Computed values

[DFT (r2SCAN)] (100)-oriented La₃Pd surface in Pnma, orthorhombic, slab thickness = 10.8 Å: workfunction = 2.92 eV
[HISS] Ti₂Pt₂GeSi in R3m, rhombohedral: calculated maximum bandgap in the neighbourhood of the Fermi energy = 1.825 eV, calculated E_LUMO − E_HOMO = 1.825 eV, shear modulus (VRH average) = 82.34 GPa, VRH Young's modulus = 215.8 GPa, elastic stiffness constant C11 = 315.0 GPa, elastic stiffness constant C12 = 136.2 GPa
[PET-OMat-S (machine-learned potential)] (010)-oriented In₂Ga₂P₃As surface in Cm, monoclinic, slab thickness = 8.1 Å: surface energy σ = 0.50 J/m²
[PET-MAD-S 1.6 (machine-learned potential)] TiMoCN in P-3m1, neutral Ti vacancy (next to 6 N), 32-atom cell, from the pure elements: formation enthalpy = 2.86 eV